First-principles data

gaseous GeH2I, name: iodogermyl radical / ωB97M-V//ωB97X-D3(BJ) (remark: not checked against measurements) / vertical ionisation energy (VIE): 8.48 eV / adiabatic IP: 7.69 eV / adiabatic electron affinity (EA_a): 2.55 eV
amorphous Ga-Zn oxide (Ga:Zn = 1:1), Ga atom (bonded to 4 O; 3.06 Å from the defect) at interstitial H (charge -1; as a hydroxyl; nearest metals Ga at 2.4 Å, Zn at 2.4 Å, Ga at 2.7 Å, Ga at 2.8 Å and Ga at 2.8 Å) / HSE06 on r²SCAN geometries (remark: such values missed their lab check; a learned potential made the glass; metals trap two of the electrons, and in HSE06 such forms are almost never as stable as charge +1; includes a lasting rearrangement of the glass) / ⁷¹Ga QCC (C_Q): 16.5 MHz
a-InGaZnO4 cooled at a rate of 3 × 10¹² K/s, O atom (neighbours Zn at 1.88 Å (which has 3 O), In at 2.10 Å (5 O), In at 2.17 Å (4 O); 4.32 Å from the defect) at an O vacancy holding one H (charge 0; as H on metal; the missing O was bonded to 1 In, 1 Ga and 1 Zn; nearest metals Zn at 1.7 Å, In at 2.0 Å, Ga at 2.4 Å, Ga at 3.4 Å and Ga at 3.6 Å) / LAK on r²SCAN geometries (remark: a learned potential made the glass; this form is never the stable one in HSE06) / s-channel spin population in the atom's projector augmented-wave sphere: 0.008 electrons / p-electron spin moment of the atom within its PAW sphere: 0.076 electrons
reaction 2 RuCl4(g) + 3 SiHCl3(g) + 7 H2(g) → Ru2Si3(s) + 17 HCl(g) / r²SCAN+rVV10//rev-vdW-DF2 (remark: this method missed its lab check, putting depositions too far uphill) / electronic energy of reaction: 0.22 eV / ΔG at 200 °C with each gas at 1 bar: -2.97 eV / ΔG at 300 °C with each gas at 1 bar: -3.64 eV / ΔG at 400 °C with each gas at 1 bar: -4.30 eV
bare α-Al2O3(0001), C atom (bonded to 3 H and C; one of 8 alike) of intact adsorbed Ti(OiPr)4, coverage 0.73 per nm² / PBEsol ΔSCF on r²SCAN+rVV10 geometries (remark: its lab check passed, but had no case like this) / C 1s XPS peak position on a binding-energy scale zeroed at the adsorbate-free surface's vacuum level and calibrated with one measured line: 289.92 eV
a 3-layer stack of GaSe in AbbA BccB CaaC stacking, sites lettered from the bottom, anions in capitals / r²SCAN+rVV10 / in-plane lattice constant held at the single-layer value: 3.751 Å
B4C (boron carbide) (space group Cm), As_C defect, on the 2a site with 6 B neighbours at a mean 1.74 Å / r2SCAN meta-GGA / shortest As–B separation, defect charge +1: 1.86 Å / off-centre displacement of the As atom at charge +1: 0.17 Å / shortest As–B separation, defect charge -1: 1.90 Å / off-centre displacement of the As atom at charge -1: 0.28 Å
ZnCl2/Ru(0001) adsorption system / detailed balance with unit sticking on RPBE//rev-vdW-DF2 (remark: the same calculation in rev-vdW-DF2 missed its lab check on binding energies; some starts fell apart, so it may be short-lived) / log10 k_des (s⁻¹) at 200 °C: 7.2 / log10 k_des (s⁻¹) at 300 °C: 8.5 / log10 k_des (s⁻¹) at 400 °C: 9.4
vitreous Na2Si2O5, reaction Na-O + H2O → Na-OH + H-O of one molecule with one Na-O bond, at one 2.48 Å bond picked for a low transition state, with the attacked Na bonded to 4 O, and the leaving O to 1 Si and 3 Na at angles of 96°, 120° and 121° to the bond / rev-vdW-DF2 on r²SCAN+rVV10 geometries (remark: barely checked against measurements; a learned potential made the glass; other bonds change too; probably about 0.2 eV too low, to judge by coupled cluster on molecules; the search is unsure in glasses with a metal; leaves out any barrier to the bond's final parting) / activation energy relative to the molecule's lowest-energy state next to the bond: 0.56 eV
T-phase (P42/nmc) ZrO2 (101) film with 5 layers of metal ions and vacuum on both sides, indexed on a 3.6 × 3.6 × 5.2 Å cell, with 2 H2O taken up on each face per 45 Å² cell / r²SCAN+rVV10 (remark: not checked against measurements; sensitive to the arrangement of H; the k-mesh can miss a band edge) / electron affinity measured from the bulk EC to the mean of the two surface vacuum levels: 2.38 eV
α-quartz SiO2 (space group P3221), P on O's site, net spin 2 μB at charge +1 and 1 μB at charge 0 / DD-r²SCAN (remark: the spin is unsure; such values missed their lab check) / vertical transition energy for radiative electron capture, initial charge state +1: 5.24 eV / vertical optical transition energy for electron ionization at q = 0: 7.90 eV / vertical optical emission energy, defect to valence band, charge 0 before capture: 2.68 eV / E_abs for hole photoemission to the valence band from q = +1 (vertical): 5.34 eV
Ti(cyclo[CCHCHCHCHCH])(C6H6) adsorbed on Si-terminated C49-TiSi2(021) (axes a < c < b) / rev-vdW-DF2 / minimum bond length from adsorbed-species titanium to surface silicon: 2.48 Å / shortest bond from adsorbate Ti to surface Ti: 2.87 Å / minimum bond length from adsorbed-species carbon to surface silicon: 2.12 Å / minimum bond length from adsorbed-species carbon to surface titanium: 2.41 Å / longest Ti–C bond in the adsorbed species: 2.43 Å / longest C-C bond length in the adsorbate: 1.45 Å
gas-phase reaction GaCl2(dmae) → GaCl2 + dmae, dmae: 2-dimethylaminoethoxo / CCSD(T)//PBE0-D3(BJ) (remark: not checked against measurements) / BDE at 298 K: 493.2 kJ mol⁻¹
body-centered cubic vanadium, r2SCAN structure / HSE06 hybrid DFT / ballistic conductance per unit area across the (001) plane: 2.16 ×10¹⁵ S/m² / ballistic conductance per unit area across the (110) plane: 2.06 ×10¹⁵ S/m² / ballistic conductance per unit area across the (111) plane: 2.06 ×10¹⁵ S/m²
4H-silicon carbide, Mg_C defect, 4H polytype, quasi-cubic (k) C site, neutral, Mg relaxed off the site, like an interstitial beside a vacancy, 1e20 defects/cm³, averaged over directions / HSE06 (partly with r²SCAN force constants) + T-matrix and Boltzmann transport (remark: the same calculation in r2SCAN missed its lab check; from a small supercell, whose images affect the defect strongly) / lattice thermal conductivity κL at 300 K in the mass-only approximation for defect scattering: 426 W/m-K / phonon thermal conductivity at 300 K with defect-induced force-constant changes but no mass difference: 171 W/m-K
monoclinic hafnium oxide (space group P21/c), C_i defect, charge +1, spin 1/2, about C1 symmetry, nucleus: Hf with 7 O at 2.03 to 2.22 Å, 3.0 Å from the atom with the most spin / r²SCAN on HSE06 geometries (remark: the isotropic part lacks core polarization) / isotropic component of the ¹⁷⁷Hf hyperfine tensor: 33.9 MHz / ¹⁷⁷Hf dipolar HFC A_dip (A∥ = A_iso + 2A_dip): 1.91 MHz